Calculated properties

Task: estimate the VASP (PBEsol with hybrid band edges) result for GaSb doped to 10^18.85 cm⁻³ with beryllium, grown at 625 °C in 10^−3 bar of hydrogen with the anion chemical potential a fraction 0.5 of the way from the anion-poor to the anion-rich limit, and subsequently annealed at 500 °C (remark: in holes, at the solubility limit).
Answer: base-10 logarithm of the doping limit per cm³ 19.78

Q: What does VASP (PBE+U) give for the Sr impurity in a 10 nm Ga20In16N36 layer?
A: The energy level above the valence-band maximum (VBM) is 0.7507 eV, the electron capture barrier is 0.219 eV, the log₁₀ of the SRH-limited carrier lifetime is -7.25 s and the internal quantum efficiency η_int at J = 1000 A·cm⁻² is 45.4 %.

Task: estimate the HSE06 level and multiphonon plus radiative capture, with detailed balance result for the Hg center in Al12Ga24N36.
Answer: peak temperature in the DLTS spectrum 615 K

Q: What does r2SCAN+rVV10 give for MnClF (space group Pmmn)?
A: The maximum atomic magnetic moment μ_max is 4.14 Bohr magnetons, the saturation magnetic polarisation Js is 0.00 T and the lowest energy among non-FM spin configurations, referenced to FM is -35 meV per magnetic atom.

Task: estimate the r2SCAN result for CsAlSe2 (space group C2/c).
Answer: ε_inf 3.63, lowest optical phonon frequency at Γ 31 cm⁻¹ and top of the phonon spectrum at Γ with the LO–TO correction applied 441 cm⁻¹

Q: What does PBEsol give for Ta5Ni6Sn6 (space group Cm)?
A: The enthalpy of formation is -0.2 eV/atom.

Q: What does VASP (PBE) give for Au on Pd(100), at 400 K and 2 ML/s?
A: The intralayer diffusion barrier is 0.601 eV, the step-down diffusion barrier is 0.497 eV, the log10(island count per cm2) is 12.64, the relative exposed seed area (1 ML deposited) is 3.37 % and the atoms incorporated in the seed via site exchange is 0.1 %.

Measurements on CuAu (tetra-auricupride, P4/mmm) find a density of 15.03 g/cm³.
Task: estimate the PBE result for L10 CuAu.
Answer: ρ_calc 14.42 g cm⁻³, energy relative to competing phases -20 meV/atom, E_coh 3.34 eV/atom and total DOS at the Fermi energy 0.30 per eV per atom

Q: What does r2SCAN give for the (110) surface of Pt3Al (space group Fm-3m) (remark: perhaps lowered by a distortion)?
A: The γ_surf is 1.4 J/m2.

Q: What does r2SCAN+rVV10 give for Cd2Sb2O7 (space group Imma)?
A: The volume is 12 Å3/atom.

Task: estimate the r2SCAN result for BaFeO3 (space group R3m).
Answer: calculated energy gap 0.8 eV

Task: estimate the r2SCAN result for IrB3S3 (space group Cm).
Answer: shear modulus 139 GPa and E 326 GPa